Calculated properties

Calculations on the reaction O-H* + Mo(cht)(CO)3 → O-Mo(CO)3(cht·H)* (Mo(cht)(CO)3 = tricarbonyl(cycloheptatriene)molybdenum) at a full inhibitor layer of acetic acid (bound by AcOH + OH* → C2H3O2* + H2O; 3.4 per nm²) on amorphous SiO2 with 4.1 OH/nm² (surface cell area 1.45 nm², p = 10 Pa) with transition-state theory on r2SCAN+rVV10 (remark: not checked against measurements; one patch of a glass that a learned potential made; the product can fall back, so it assumes a further step that takes 1 s; the slab has a lower form; with estimated vibrations) yield a common logarithm of the net per-site reaction rate in s⁻¹ at 150 °C, competition from other reactions ignored of -24.1, a common logarithm of the net per-site reaction rate in s⁻¹ at 250 °C, competition from other reactions ignored of -22.2 and a common logarithm of the net per-site reaction rate in s⁻¹ at 350 °C, competition from other reactions ignored of -20.9. Calculations on iPrOH adsorbed on bare NiSi(010), in the setting Pnma, whose b is the shortest axis (non-dissociative adsorption, θ = 0.89 nm⁻²) with rev-vdW-DF2 (remark: not checked against measurements; the thin slab distorts; the surface is metastable, as it has a lower form) yield an energy of adsorption, negative when adsorption is favorable of -1.06 eV. Calculations on the gas-phase dissociative ionization e⁻ + HfF(NH2) → Hf(NH2)⁺ + F + 2 e⁻ with CCSD(T)//ωB97X-D3(BJ) (remark: not checked against measurements; the spin-orbit correction may lower a closed shell slightly too much) yield a reaction threshold energy from thermochemistry at 0 K of 13.24 eV. With r2SCAN+rVV10, we obtain for platinum cluster (n = 2) on a bare theta-phase TaN(0001) substrate with an tantalum-terminated surface (best structure from the search, no reaction with the substrate) (remark: this method missed its lab check; the program warned about an electronic state; the slab's magnetism may be an artefact) a per-atom dissociation energy of the supported cluster into isolated adatoms of -0.06 eV, an energy required to detach a single atom from the cluster onto the bare surface as an isolated adatom of -0.13 eV, an energy per atom relative to the bulk metal of -1.33 eV and a cohesive energy per atom of the adsorbed cluster, including its bonding to the surface, vs. free atoms (positive = bound) of 7.44 eV.